Computed values

formula, symmetry, theory, calculated E_gap [eV]
calcium ferrite-type CaAl₂O₄, No. 62, DD-r²SCANH, 8.4